r2SCAN meta-GGA predicts that Sc₂Pd₉Sb (P4/mmm) has a CIELAB lightness L* of 80, a redness (a*) of 0.00, a b* value of -6 and a metric chroma C*_ab of 6. r2SCAN meta-GGA predicts that Ba2CuZn6Ga (R-3m) has a CIELAB lightness L* of 82, a redness (a*) of -2, a b* value of 0.00 and a metric chroma C*_ab of 2. r2SCAN meta-GGA gives tetragonal diiron boride (I4/mcm) a CIELAB lightness L* of 78, a redness (a*) of 0.00, a b* value of 1 and a metric chroma C*_ab of 1. r2SCAN meta-GGA predicts that ZrGe (Pnma) has a CIELAB lightness L* of 74, a redness (a*) of 1, a b* value of 3 and a metric chroma C*_ab of 3. r2SCAN meta-GGA predicts that Ba₂Pd₄CuSb₃ (P-4m2) has a CIELAB lightness L* of 73, a redness (a*) of -2, a b* value of 12 and a metric chroma C*_ab of 12. r2SCAN meta-GGA gives Nb₂PtS₅ (C2/m) a CIELAB lightness L* of 65, a redness (a*) of -2, a b* value of -4 and a metric chroma C*_ab of 4. r2SCAN meta-GGA gives Ag2Au3Ga2 (C2/m) a CIELAB lightness L* of 89, a redness (a*) of 0.00, a b* value of 3 and a metric chroma C*_ab of 3. r2SCAN meta-GGA predicts that Zr₂Al₃ (Fdd2) has a CIELAB lightness L* of 76, a redness (a*) of 2, a b* value of 1 and a metric chroma C*_ab of 2.